PBEsol predicts that Sn substituting for As (SnAs) (next to 3 Ga and 1 In) in monoclinic indium gallium aluminum arsenide InGa₂Al₂As₅ [Cm] (sublattice concentration 1/15) has a substitution energy of 1.26 eV. PBE predicts that hexagonal intermetallic RuIr (112̄0) [P6̄m2] (4.1 Å thick) has a work function of 4.86 eV. r2SCAN+D3(BJ) gives tetragonal AlIn₄P₂As₃ (100) [I4̄m2] (6.3 Å thick) an ionization energy of 5.25 eV. SevenNet-l3i5 (machine-learned potential) gives orthorhombic barium titanium platinum oxide Ba₄Ti₂PtO₁₀ [Cmce] a formation energy of -2.61 eV per atom. PBE gives Fe substituting for Mo in TaMo [Cmmm] (6.25% Fe) a lattice constant a of 3.223 Å, a lattice constant b of 4.662 Å, a lattice constant c of 4.464 Å, a mean distance from the doped site to its 8 nearest neighbours of 2.770 Å and a change in volume per atom of -0.844 %. LDA gives trigonal AlInAsSb (112̄0) [P3m1] (4.3 Å thick) an electron affinity of 3.98 eV. PBE gives tetragonal B₂AlN₃ [I4̄m2] a lattice constant a of 2.723 Å, a lattice constant c of 11.97 Å, a density of 3.393 g/cm³, a mean distance to the nearest neighbour of 1.655 Å and a shortest distance between two atoms of 1.617 Å. AM05 predicts that TiMo2 [Fmmm] has a density of states within about 0.4 eV of the Fermi level of 0.962 states/eV per atom. r2SCAN+rVV10 gives a neutral H interstitial (Hᵢ) in trigonal GeSi₅ [P3m1] (24-atom simulation cell) (remark: doubtful: the moment doesn't fit the electron count, so bands are partly filled on this k-mesh) a net spin moment of the cell of 0.726 μB and a largest spin moment on one atom of 0.118 μB. r2SCAN+rVV10 predicts that tetragonal chromium(III) tantalate (110) [I4₁md] (7.0 Å thick) (remark: doubtful: it includes the strain energy of another functional's geometry) has a surface energy of 1.71 J/m². LDA gives YTaCl8 [P2] a volume of 25.2 Å³ per atom. PBE predicts that W substituting for Hf (WHf) in orthorhombic Zr₃HfCN₃ [Pmmm] (sublattice concentration 1/4) (remark: doubtful: it includes the strain energy of another functional's geometry) has a substitution energy of 3.91 eV. PBE predicts that orthorhombic SnSi₂CGe₂ (010) [Imm2] (3.9 Å thick) has a work function of 4.40 eV. HSE06 gives monoclinic scandium gallium indium nitride ScGa₃In₂N₆ [Pm] a theoretical band gap of 1.69 eV. PBE predicts that MnP-type palladium monogermanide (010) [Pnma] (3.6 Å thick) has a work function of 4.75 eV. PBEsol gives tetragonal intermetallic Mo₂CuNiAl₈ [P4/mmm] a lattice constant a of 6.106 Å and a lattice constant c of 5.516 Å. PBE0@PBE predicts that Ga substituting for Sn (GaSn) in t-barium tin tetrafluoride (sublattice concentration 1/4) has a theoretical gap between filled and empty levels of 2.639 eV, a net spin moment of the cell of 1 μB and a largest spin moment on one atom of 0.330 μB. HSE06 gives a (0001)-oriented film of lutetium sesquioxide (slab thickness of about 12 Å) an ionization energy of 7.68 eV. LDA gives the (010) surface of Pb5SSe2Te2 [R3m] (8.8 Å film) a theoretical band gap of 0.93 eV. SevenNet-0 (machine-learned potential) gives orthorhombic zirconium nickel silicide ZrNiSi₂ (100) [Pmn2₁] (3.8 Å thick) a surface energy of 1.24 J/m². PET-OMat-S (machine-learned potential) predicts that α′-InAg₃ (111) (4.8 Å thick) has a surface energy of 0.57 J/m². As measured, SnSe2 (P-3m1) has an electron affinity of 5.18 eV (n-type). HSEsol predicts that a sheet of 1T-SnSe2 [P-3m1] (1 layer) has an electron affinity of 5.16 eV. HSE06 predicts that a sheet of GeS has an electron affinity of 3.08 eV. MACE-MPA-0 (machine-learned potential) gives L10 NiCo (110) [P4/mmm] (6.9 Å thick) a surface energy of 2.43 J/m².